Simulation summary

With RPBE//rev-vdW-DF2, we obtain for the step AlCl3* → AlCl2* + Cl* on Cl-precovered RhAl(110) (Al/Rh termination, 5.9 Cl nm⁻²) (slab cell with a surface area of 1.01 nm²) (remark: the saddle has no imaginary mode on a rigid slab; the layer rearranges into a higher form than its reference, and a lower one may exist; any barrier to entering the layer is left out) a TS energy vs. gas-phase reactant of 1.01 eV.

With r2SCAN+rVV10//rev-vdW-DF2, we obtain for Ti(N(CH3)2)3Cp adsorbed on Si-terminated C54-TiSi2(111) precovered with 8.8 Si per nm² (A = 1.82 nm²) (remark: the same calculation in rev-vdW-DF2 missed its lab check on clean surfaces; the search may have missed a lower arrangement of the layer) a formation energy relative to gas-phase Ti(N(CH$_3$)$_2$)3Cp of -1.63 eV and an adsorption energy difference from the bare surface (positive if weaker) of -0.27 eV.

Calculations on one impact of a neutral 50 eV Ar atom on bromine-terminated silicon (100) in the 2×1 reconstruction (one Br at each end of every dimer) (incident at 30° from the normal, on a line that passes 1.79 Å from Br 2.1 Å above the top and 1.40 Å from Si at the top, slab at 0 K) with PBEsol molecular dynamics (remark: not checked against measurements; one trajectory, not a mean) yield a count of broken slab bonds among the remaining atoms after relaxation of 10 and a new-bond count of the slab between retained atoms, after relaxing of 13.

Calculations on the reaction In* + F* + Htfac(g) → In(tfac)* + HF(g) (tfac = trifluoroacetylacetonate) at a top In atom (originally bonded to 6 F) on InF$_3$ surface with (01$\bar{1}$2) orientation (cell area 1.17 nm²) with RPBE//r2SCAN+rVV10 (remark: not checked against measurements) yield a reaction energy ΔE for taking up the ligand of 0.39 eV.

Calculations on MeOH adsorbed on hydroxylated monoclinic ZrO2(001), with 7.5 bridging OH per nm² (adsorbed as the whole molecule, 0.93 per square nanometre) with r2SCAN+rVV10 (remark: not checked against measurements) yield a ΔE$_{ads}$ (negative means binding) of -1.08 eV.

With PBEsol on rescaled r2SCAN geometries, we obtain for the Cu-F complex (substitutional Cu and off-center substitutional F on two Al sites) in aluminum (space group No. 225) (supercell size: 108 sites) (remark: the same calculation in r2SCAN missed its lab check on indium's pairs in Cu and Ag; may include binding to the vacancy beside F; may not be converged with the k-mesh) a binding energy of the lowest-energy configuration found (positive = attractive) of 0.053 eV.

With DD-PBE0 on HSE06 geometries, we obtain for a phosphorus-for-nitrogen substitution neighboring the nitrogen self-interstitial in wurtzite gallium nitride (space group No. 186) (charge 0, spin 1/2, about Cs symmetry, nucleus: Ga with 3 N at 1.92 to 1.93 Å and 1 P at 2.17 Å, 2.17 Å from the atom with the most spin) (remark: the isotropic part lacks core polarization) a gallium-69 contact hyperfine constant of -56.8 MHz and a dipolar hyperfine coupling T(⁶⁹Ga) (A∥ = A$_{iso}$ + 2T) of -3.73 MHz.

Calculations on H_i defect in amorphous In-Mg oxide, cation ratio In:Mg = 5:1 with r2SCAN meta-GGA (remark: a learned potential made the glass; the activation energy is too high, to judge by measurements on In-Ga-Zn oxides) yield a σ$_{Em}$,LR over samples, from the deepest site, q = +1 of 0.27 eV.

With LC-ωPBE-D3(BJ)/SMD//B3LYP-D4, we obtain for the formation of Si(NH$_2$)$_3$(OSiH$_3$) and H$_2$O from Si(NH$_2$)$_3$(SiH$_3$) and H$_2$O$_2$ in aqueous solution (pure water as a continuum only, non-dissociated solutes at 1 mol/L) (remark: checked against only a few measurements) a Gibbs free energy of reaction at 25 °C of -535.6 kJ mol⁻¹.

With a mean-field microkinetic model on r2SCAN+rVV10//rev-vdW-DF2 (worse than guessing on published processes), we obtain for thermal ALD of CuAl2 on Al-terminated θ-CuAl2(001) from Cu(hfac)(cod), then AlH3(N(CH3)3) (doses: 10 Pa for 2 s then 100 Pa for 10 s, with 5 s purges, cod: 1,5-cyclooctadiene, hfac: hexafluoroacetylacetonate) (remark: this model missed its lab check; the precursor already loosens a ligand as it lands; the model has no sink for the precursor's carbon, so any that stays limits growth; some by-products' volatility is assumed; saturation is unsure, as dense layers rebuild the surface; the cycles deposit an excess of the co-reactant's metal, with solid C favoured; the co-reactant alone keeps depositing its own metal) a net Al gain per ALD cycle at a substrate temperature of 300 °C of 5.6e+06 atoms/nm² and a net Cu gain per ALD cycle at a substrate temperature of 300 °C of 0.14 atoms/nm².

Calculations on a surface Al atom (bonded to 3 N and F; 1.8 Å below the adsorbate-free surface's top heavy atom; one of 2 alike) beside intact adsorbed SiH4 on AlN(0001) with 0.75 F per top-layer Al atom (coverage 1.00 × 10¹⁴ cm⁻²) with r2SCAN ΔSCF on r2SCAN+rVV10 geometries (remark: its lab check passed, but had no case like this; the slab has an unscreened polarization field; a bond of the surface opens) yield a final-state (screening) contribution to the Al 2p3/2 binding energy shift from the substrate line of 0.30 eV.

Calculations on a strontium-for-gallium substitution in ordered Ga$_{0.75}$Al$_{0.25}$P (space group No. 215) (ordered alloy) with r2SCAN meta-GGA (remark: the spin is unsure) yield an unpaired-electron count n$_{unp}$ at a net charge of +1 of 2, an unpaired-electron count n$_{unp}$ at a net charge of 0 of 1, an unpaired-electron count n$_{unp}$ at a net charge of -1 of 0.0, a local magnetic moment on the Sr atom in charge state +1, within its PAW sphere of 0.13 μB and a local magnetic moment on the Sr atom in charge state 0, within its PAW sphere of 0.04 μB.

With PBE0-D3(BJ)/SMD//B3LYP-D4 with 12 explicit outer waters, we obtain for the aqueous equilibrium [Ce(H2PO4)2(H2O)6]⁺ ⇌ [Ce(HPO4)(H2PO4)(H2O)4] + 2 H2O + H⁺ (ligand, in any protonation state: phosphate) (remark: the same calculation in ωB97M-V/SMD missed its lab check; the method's mean absolute error on like measurements is 2.2 log units) an acid dissociation exponent at 25 °C of 7.1.

Calculations on the etch step *SH + *SH → *S + H2S(g) (H2S forming from SH and a neighbouring SH; once the site has reacted with 2 HBr) on clean zincblende ZnS(110) (cell area 1.22 nm²) with r2SCAN+rVV10 (remark: not checked against measurements; the initial surface may have a lower form) yield an activation barrier of 1.17 eV and a reverse barrier from the adsorbed products of 1.12 eV.

With HSE06 ΔSCF on r2SCAN+rVV10 geometries, we obtain for a surface O atom (bonded to 2 H and Al; accepting an H bond from O, donating an H bond to O; 0.2 Å above the adsorbate-free surface's top heavy atom) beside reacted HBr (split into Br (on Al) and H (on O)) on hydroxylated (1$\bar{1}$02) surface of α-Al$_2$O$_3$ with OH coverages of 4.1 nm⁻² (terminal) and 4.1 nm⁻² (bridging) (coverage 0.82 × 10¹⁴ cm⁻²) (remark: its lab check passed, but had no case like this; other products may be lower) an O 1s binding energy (referenced to the vacuum level of the adsorbate-free surface, calibrated to one measured line) of 538.91 eV and an O 1s chemical shift referenced to the substrate's own O 1s line of 3.15 eV.

Calculations on gaseous SiF4(NHMe2) (name: (dimethylamine)tetrafluorosilicon) with G0W0@ωB97X-D3(BJ)//ωB97X-D3(BJ) yield an IE of occupied level 1, numbered from the top with degenerate levels merged of 12.1 eV, an IE of occupied level 2, numbered from the top with degenerate levels merged of 14.1 eV, an IE of occupied level 3, numbered from the top with degenerate levels merged of 14.4 eV, an IE of occupied level 4, numbered from the top with degenerate levels merged of 14.8 eV, an IE of occupied level 5, numbered from the top with degenerate levels merged of 15.1 eV and an IE of occupied level 6, numbered from the top with degenerate levels merged of 15.2 eV.

With transition-state theory on HSE06-D3(BJ)//r2SCAN+rVV10 with a ωB97M-V cluster correction, we obtain for the etch step (*Ge)(*GeH)2Ge• + CH3F(g) → (*Ge)(*GeH)2GeF + CH3(g) (the dangling bond taking F from CH3F) on Ge(110), with one H on each top Ge atom (1.36 nm² cell) (remark: r2SCAN+rVV10 missed its lab check on barriers; semilocal DFT tends to lower or remove radicals' barriers) a log base 10 of the number of barrier crossings per second per open site from the gas at 25 °C and 1 Torr of -16.1, a log base 10 of the number of barrier crossings per second per open site from the gas at 250 °C and 1 Torr of -7.5, a log base 10 of the number of barrier crossings per second per open site from the gas at 600 °C and 1 Torr of -2.7 and a log base 10 of the per-second reaction rate constant of the adsorbed species at 25 °C of -9.1.

With harmonic transition-state theory on optB88-vdW//rev-vdW-DF2, we obtain for H$_2$O$_2$* → OOH* + H* on Mo(110) already carrying 8.9 × 10¹⁴ Cl adatoms/cm² (A = 1.12 nm²) (remark: the same calculation in rev-vdW-DF2 missed its lab check on clean surfaces' barriers; only an estimate, as no saddle converged; may be too fast, as any rise to the separated fragments isn't counted; a reactant or product has no intact minimum) a log10 of the probability of reaction per impinging gas molecule at 300 °C, provided the layer does not block it of -8.9.

Calculations on an O atom (bonded to 1 Ga and 3 Zn; 3.98 Å from the defect) at interstitial H (charge -1; as a hydroxyl; nearest metals Zn at 2.2 Å, Zn at 2.4 Å, Zn at 2.4 Å, Zn at 2.4 Å and Zn at 2.7 Å) in non-crystalline Ga-Zn oxide of metal composition Ga:Zn = 1:2 with LAK on r2SCAN geometries (remark: such values missed their lab check; a learned potential made the glass; metals trap two of the electrons, and in HSE06 such forms are almost never as stable as charge +1; includes a lasting rearrangement of the glass) yield a NQCC C_Q for ¹⁷O of -2.97 MHz.

Calculations on an In atom (bonded to 5 O and 1 H; to 6 O without the defect; 1.92 Å from the defect) at interstitial H (charge -1; as H on metal; nearest metals Zn at 1.7 Å, In at 1.9 Å, In at 3.1 Å, Zn at 3.2 Å and In at 3.2 Å) in amorphous mixed oxide of indium, gallium and zinc in the atomic proportions 4:1:1 with LAK on r2SCAN geometries (remark: such values missed their lab check, which had only other elements; a learned potential made the glass; usually not the lowest form at this charge) yield an indium-115 quadrupolar coupling C_Q of -187 MHz.

Calculations on a fluorine-for-oxygen substitution neighboring a zirconium-for-lanthanum substitution in hexagonal lanthanum oxide (charge -1, spin 1/2, on the O site with 6 La at a mean 2.73 Å, about C1 symmetry, nucleus: F with 5 La at 2.61 to 2.93 Å and 2 O at 2.94 to 2.98 Å, part of the defect, 2.77 Å from the atom with the most spin) with DD-PBE0 on HSE06 geometries (remark: the cell is far too small for this state) yield an a$_{iso}$(¹⁹F) of 3.56 MHz, a ¹⁹F axial hyperfine parameter (A∥ − a$_{iso}$)/2 of 0.67 MHz and a spin-up minus spin-down electron count in the atom's Voronoi cell of 0.001 electrons.

Calculations on an O atom (bonded to 2 In and 1 Ga; 3.76 Å from the defect) at interstitial H (charge -1; as H on metal; nearest metals Ga at 1.6 Å, In at 2.3 Å, In at 2.9 Å, In at 3.5 Å and In at 3.6 Å) in non-crystalline In-Ga oxide of metal composition In:Ga = 2:1 with r2SCAN meta-GGA (remark: such values missed their lab check; a learned potential made the glass; usually not the lowest form at this charge; includes a lasting rearrangement of the glass) yield a NQCC C_Q for ¹⁷O of 5.64 MHz and an asymmetry parameter η of the electric field gradient tensor of 0.45.

With HSE06 on r2SCAN geometries, we obtain for an O atom (bonded to 1 In and 2 Ga at 1.84 to 2.17 Å) in non-crystalline In-Ga oxide of metal composition In:Ga = 1:5 (non-defective cell, melt-quench realization 5) (remark: such values missed their lab check; a learned potential made the glass) a NQCC C_Q for ¹⁷O of 4.82 MHz.

Calculations on an O atom (bonded to 1 In and 3 Zn; 3.29 Å from the defect) at an O vacancy holding one H (charge +1; as H on metal; the missing O was bonded to 1 In, 1 Ga and 1 Zn; nearest metals Ga at 1.9 Å, Zn at 2.2 Å, Zn at 2.7 Å, In at 3.0 Å and Ga at 3.7 Å) in amorphous mixed oxide of indium, gallium and zinc in the atomic proportions 2:1:2 with r2SCAN meta-GGA (remark: not checked against measurements; a learned potential made the glass; without the cell's charged background, about 0.2 eV higher per unit of positive charge; with the core hole its sign may differ) yield a ΔE$_B$(O 1s, initial state) with respect to the pristine-film O average of 0.32 eV and an initial-state O 1s core-level shift (CLS) from the same atom's binding energy in the pristine structure of 0.13 eV.